compound, space group, case, method, remark, formation energy E_f [eV]
Ru3 Ta1, "P-6m2, no. 187", "neutral missing ruthenium atom, Wyck. 1b, frac. coords. 0 0 0.5, Ru-rich environment", DFT-r2SCAN, -, 2.77
InMo3Se3, P63/m, "neutral Se vacancy, Se-rich", r2SCAN+rVV10, ends as In on Se's site beside a vacancy of In, 3.26
3C-SiC, F-43m, "neutral C vacancy, C-rich", DFT-r2SCAN, -, 4.87
Hf2 N2 O1, "I4/mmm, no. 139", "neutral missing hafnium atom, at the Hf-rich extreme", DFT-r2SCAN, -, 13.46
beta-pyrochlore KOs2O6, -, "neutral missing oxygen atom, at the O-rich extreme", DFT-r2SCAN, -, 2.71
Bi2 O11 Ti4, "C2/m, no. 12", "neutral missing oxygen atom, 4i site at (0.21, 0, 0.05), O-rich conditions", DFT-r2SCAN, -, 3.83
Bi1 C2 P1 Zr4, "P-6m2, no. 187", "neutral missing phosphorus atom, at the P-rich extreme", DFT-r2SCAN, -, 2.84
Au1 Hf1 Pd1 Rh1, "Pmmm, no. 47", "neutral missing rhodium atom, at the Rh-rich extreme", DFT-r2SCAN, -, 2.67
C40 VSi2, -, "neutral missing vanadium atom, at the V-rich extreme", DFT-r2SCAN, -, 3.32
In2 Pt3, "P6_3/mmc, no. 194", "neutral missing platinum atom, at the Pt-rich extreme", DFT-r2SCAN, -, 1.51
Nb4CoSi, P4/mcc, "neutral Co vacancy, Co-rich", DFT-r2SCAN, -, 2.42
ordered Sb2Se2.25S0.75, "P-1, no. 2", "neutral missing selenium atom, 2i site at (0.02, 0.31, 0.79), Se-rich conditions", r2SCAN+rVV10, -, 1.54
Mn2Al3, P4132, "neutral Mn vacancy, Mn-rich", DFT-r2SCAN, -, 0.91
YIrGe2, Immm, "neutral Ge vacancy, site 4i at 0 0 0.42, Ge-rich", DFT-r2SCAN, -, 2.37
6H-SrIrO3, -, "neutral missing strontium atom, Wyckoff position 8f (0.02, 0.33, 0.6), in the Sr-rich limit", DFT-r2SCAN, -, 6.48
Be3 O4 Zn1, "I-42m, no. 121", "neutral missing beryllium atom, Wyck. 2b, frac. coords. 0 0 0.5, Be-rich environment", DFT-r2SCAN, -, 8.46
BaIn2(P2O7)2, C2/c, "neutral O vacancy, site 8f at 0.07 0.32 0.41, O-rich", DFT-r2SCAN, -, 4.27
orthorhombic CuGeO3, -, "neutral missing copper atom, at the Cu-rich extreme", r2SCAN+rVV10, -, 3.55
Ca5V3O13, P63/m, "neutral Ca vacancy, site 4f at 1/3 2/3 0.0, Ca-rich", DFT-r2SCAN, -, 10.70
lammerite (Cu3(AsO4)2), "P2_1/c, no. 14", "neutral missing oxygen atom, in the oxygen-rich limit, 4e position at fractional coordinates 0.04, 0.18, 0.41", DFT-r2SCAN, -, 1.97
brucite Mg(OH)2, -, "neutral missing hydrogen atom, at the H-rich extreme", r2SCAN+rVV10, -, 2.95
Ba3 Fe1 N3, "P6_3/m, no. 176", "neutral missing nitrogen atom, at the N-rich extreme", DFT-r2SCAN, -, 2.50
Ge1 Ni2 Zn1, "Fm-3m, no. 225", "neutral missing germanium atom, at the Ge-rich extreme", DFT-r2SCAN, ends as Ni on Ge's site beside a vacancy of Ni, 0.23
Sb4 Si1 Te7, "P-3m1, no. 164", "neutral missing tellurium atom, Te-rich growth conditions, 2c site at fractional coordinates (0, 0, 0.22)", r2SCAN+rVV10, -, 1.39